Calculated properties

Crystal, Space group, System, Functional, Remark, Result
α-Al₂O₃, R3̄c, "nearest-neighbor Ca_Al–V_O pair, charge 0, spin 1/2, about C1 symmetry, nucleus: O with 4 Al at 1.85 to 1.98 Å, 1.96 Å from the atom with the most spin", DD-PBE0 on HSE06 geometries, -, "isotropic hyperfine parameter a for ¹⁷O -49.1 MHz; axial component of the ¹⁷O hyperfine tensor, (A∥ − A_iso)/2 -7.04 MHz; nuclear quadrupole coupling constant of ¹⁷O 2.63 MHz; spin-up minus spin-down electron count in the atom's Voronoi cell 0.048 electrons"
diamond-cubic Ge, -, "nearest-neighbor In_Ge–In_Ge pair, net spin 1 μB at charge -1 and 0 μB at charge -2", r²SCAN, "the pair isn't bound at some charges; one charge would lose its carrier to a band; the carrier changes its orbital on the way; such barriers missed their lab check, and real ones can be far lower", "electron capture barrier Eb (classical, CCD, initial charge state q = -1) 0.03 eV; Marcus-theory energy barrier to electron capture, initial charge -1 0.03 eV; Marcus hole-capture barrier, q = -2 0.24 eV"
Si-N cleavage reaction in silicon nitride wet etching by aqueous HF₂⁻ (model cluster Si(NH₂)₂(OH)-NHSiH₃), -, "4 further explicit waters, etchant at 1 mol/L, associative path", LC-ωPBE-D3(BJ)/SMD//B3LYP-D4, this method missed its lab check, Gibbs free energy change from the separated reactants to the product complex at 25 °C -19.6 kJ/mol
(110)-oriented BaTiO₃/BaZrO₃ perovskite superlattice, -, "1 and 1 cation planes in turn, stress-free, space group P4mm, pseudocubic axes a ≤ b", r2SCAN+rVV10, "this method missed its lab check; the cell is polar, so this may be a frozen ferroelectric's response", "soft-mode frequency (E ∥ a) 147 cm⁻¹; soft-mode frequency along the b axis 147 cm⁻¹; soft-mode wavenumber along c 140 cm⁻¹; fraction of the a-axis ionic permittivity due to the soft mode 0.29; soft-mode fraction of the ionic dielectric tensor component ε_ion,bb 0.29; soft-mode share of the c-axis lattice permittivity 0.43"
amorphous In-Zn-O with In:Zn = 2:1, -, "In atom (bonded to 5 O; to 6 O without the defect; 2.39 Å from the defect) at an O vacancy (charge +2; the missing O was bonded to 3 In; nearest metals In at 2.3 Å, In at 2.3 Å, In at 2.4 Å, Zn at 3.1 Å and In at 3.6 Å)", r²SCAN, "such values missed their lab check, which had only other elements; a learned potential made the glass", C_Q(¹¹⁵In) 259 MHz; quadrupolar asymmetry 0.46
IrAl₃, P6₃/mmc, "cleavage along the (101̄0) plane, Na3As-type structure, a cut that shares one atomic plane's atoms between the two sides, with Al outermost on both sides", r²SCAN, "this cut was chosen for its relaxed work, and a flat one may break fewer bonds", decohesion energy without relaxation at a separation of 0.15 Å beyond the equilibrium interplanar spacing 0.107 J/m2; decohesion energy without relaxation at a separation of 0.3 Å beyond the equilibrium interplanar spacing 0.352 J/m2; decohesion energy without relaxation at a separation of 0.45 Å beyond the equilibrium interplanar spacing 0.651 J/m2; decohesion energy without relaxation at a separation of 0.6 Å beyond the equilibrium interplanar spacing 0.960 J/m2; decohesion energy without relaxation at a separation of 0.8 Å beyond the equilibrium interplanar spacing 1.340 J/m2; decohesion energy without relaxation at a separation of 1.05 Å beyond the equilibrium interplanar spacing 1.728 J/m2
amorphous InGaZnO₄ surface model (OH coverage = 6.9 nm⁻²), -, "band of the O-H stretch of hydrogen-bonded OH bonded to Ga (one mode per cell) at the reacting site before the step O-ZrCl3* + H2O → O-ZrCl2(OH)* + HCl (earlier: ZrCl4 binds at O-H and loses Cl as HCl), 1.2 nm² cell", GGA-PBEsol, "one small patch, and a learned potential made the glass; other bonds also changed, which the equation doesn't show", average length of the stretching bonds 0.988 Å
the reaction OH* → H* + O* on Rh(111) precovered with 9.9 O per nm², -, 1.01 nm² cell, optB88-vdW//rev-vdW-DF2, "not checked against measurements; the layer rearranges into a higher form than its reference, and a lower one may exist; the search may have missed a lower arrangement of the layer", ΔE of reaction with adsorbates at infinite separation 0.61 eV
diamond (111) slab with every top-layer C capped by a single H, -, "band of the skeletal bend at N bonded to two C and Hf (mixed with the skeletal bend at Hf bonded to C and three N; symmetric Hf-N stretch of N bonded to two C and Hf; one mode per cell) at the reacting site after the step C-H* + Hf(NMe2)4 → C-Hf(NMe2)3* + HNMe2, 0.9 nm² cell", GGA-PBEsol, not checked against measurements; the product may have lower forms, out-of-plane IR intensity per cell 0.4 km/mol
Ga₂O₃ (amorphous), -, "O atom (of a hydroxyl; neighbours Ga at 2.05 Å (which has 6 O), Ga at 2.12 Å (5 O), Ga at 2.19 Å (5 O); H at 0.979 Å; 0.98 Å from the defect) at interstitial H (charge +1; as a hydroxyl; nearest metals Ga at 2.5 Å, Ga at 2.5 Å, Ga at 2.6 Å, Ga at 2.8 Å and Ga at 2.8 Å)", LAK with a full core hole on r2SCAN geometries, such values missed their lab check; a learned potential made the glass, "O K-edge XANES onset shift (same atom, with defect minus without) 1.30 eV; O K-edge XANES centroid shift (same atom, with defect minus without) 0.55 eV"
amorphous In-Zn oxide (In:Zn = 1:3), -, "Zn atom (bonded to 4 O; to 5 O without the defect; 2.75 Å from the defect) at an O vacancy with one H 4.1 Å away (charge -1; as H on metal; the missing O was bonded to 1 In and 3 Zn; the metals nearest to the vacant site are In at 1.4 Å, Zn at 1.8 Å, Zn at 2.1 Å, Zn at 2.7 Å and Zn at 3.3 Å)", LAK on r2SCAN geometries, "such values missed their lab check; a learned potential made the glass; it may ionize in a larger cell; metals trap two of the electrons, and in HSE06 such forms are almost never as stable as charge +1; the sign means little, as η is near 1", ⁶⁷Zn quadrupolar coupling constant C_Q -21.1 MHz
amorphous 4:1:1 indium-gallium-zinc oxide, -, "O atom (bonded to 3 In; 3.38 Å from the defect) at an O vacancy (charge 0; the missing O was bonded to 3 In; nearest metals In at 1.5 Å, In at 2.3 Å, In at 2.8 Å, In at 3.8 Å and In at 3.9 Å)", HSE06 on r2SCAN geometries, such values missed their lab check; a learned potential made the glass; includes a lasting rearrangement of the glass, ¹⁷O quadrupole coupling constant (C_Q) 2.36 MHz
amorphous 1:2:1 indium-gallium-zinc oxide, -, "O atom (bonded to 1 In, 1 Ga and 1 Zn; 3.68 Å from the defect) at an O vacancy holding two H (charge 0; as two H on metals; the missing O was bonded to 2 Ga and 1 Zn; nearest metals Ga at 1.7 Å, Zn at 2.6 Å, Ga at 2.6 Å, Ga at 3.1 Å and Ga at 3.1 Å)", r²SCAN, not checked against measurements; a learned potential made the glass; includes a lasting rearrangement of the glass; with the core hole its sign may differ, "O 1s XPS binding energy shift (initial-state approximation) referenced to the mean of all O sites in the defect-free film 0.09 eV; O 1s BE shift (initial state only, same atom, defective minus pristine) 0.24 eV"
aqueous cleavage of the Ge-O bond of Ge(GeH3)3-OH (a cluster model of germanium) by HF2⁻, -, "3 further explicit waters, etchant at 1 mol/L, an alternative to the lowest path found, associative path", ωB97M-V/SMD//B3LYP-D4, "this method missed its lab check; rough, as a constrained structure stands in for a saddle", Δ‡G at 25 °C (greatest increase from the reactants or any preceding local minimum) 53.2 kJ/mol
Ca/Ti co-substituted wurtzite GaN with cation-site fractions of 16.7% Ca and 16.7% Ti, -, "(0001) film at 0% biaxial strain, one quasi-random Ga32Ca8Ti8N48 cell, uniform polarization reversal through the layered hexagonal structure", r2SCAN+rVV10, not checked against measurements, energy barrier for polarization reversal 380.1 meV per formula unit; end-point energy difference of the switching path (final minus initial) at fixed dopant arrangement 0.4 meV per formula unit; half of the polarisation reversal 2P_s along the c-axis 120.4 μC/cm²
otherwise H-covered 3C-SiC(001)-2×1, -, "reaction C2H5* → H* + C2H4(g) (β-hydride elimination; the group's β H atom goes to the Si atom that bore the alkyl) at the two atoms of one dimer (Si-C2H5 and Si-H), 1.52 nm² cell", rev-vdW-DF2//r2SCAN+rVV10, not checked against measurements; a lower path may exist; other bonds change too, activation energy Ea 3.46 eV; reverse barrier height with respect to the products in their adsorbed state 0.89 eV